DFT results

Crystal  System  Method  Remark  Reaction energy (each species adsorbed separately) [eV]
reaction MoO(PhMe)* → MoO* + PhMe* on Mo(110)  -  rev-vdW-DF2  this method puts whole depositions too far uphill  0.31
reaction Ru(Cp)* → Ru(cyclo[CCHCHCHCH])* + H* on Ru(0001) precovered with 3.9 N per nm²  lateral cell area: 1.02 nm²  RPBE//rev-vdW-DF2  this method puts whole depositions too far uphill; the layer rearranges into a higher form than its reference, and a lower one may exist; the search may have missed a lower arrangement of the layer  1.03